DFT results

BEEF-vdW on rescaled rev-vdW-DF2 geometries run on F/Rh(100) adlayer, F coverage of 10.4 atoms/nm² (remark: the same calculation in rev-vdW-DF2 missed its lab check on pure metals) finished: average adsorption energy per F atom relative to HF(g) − ½ H₂(g), negative if exothermic = 0.08 eV